Calculated properties

| Formula | System | Theory | Remark | Result |
|---|---|---|---|---|
| a-SiO2 carrying 2.1 trimethylsilyloxy groups and 2.1 OH per square nanometre | surface O atom (bonded to Si; accepting an H bond from O; 3.5 Å below the adsorbate-free surface's top heavy atom) beside reacted 1,3-dimethylimidazol-2-ylidene (turned into C5H9N2 (with H from the slab, with no bond to the surface)), adsorption density 0.69 nm⁻² | r2SCAN+rVV10 | one small patch, and a learned potential made the glass; the surface is metastable, as it has a lower form; other products may be lower | r(O-Si) 1.56 Å; length of the hydrogen bond accepted from oxygen, measured between H and the acceptor 1.38 Å |
| 4H-SiC(0001), with one OH on each top Si atom | surface O atom (bonded to Si, and to C of the adsorbate; level with the adsorbate-free surface's top heavy atom) beside reacted CF2 (turned into CHF2 (with H from the slab, on O)), coverage 1.02 per nm² | r2SCAN+rVV10 | an idealized termination; other products may be lower | r(O-Si) 1.66 Å; O–C bond length to the adsorbate 1.34 Å |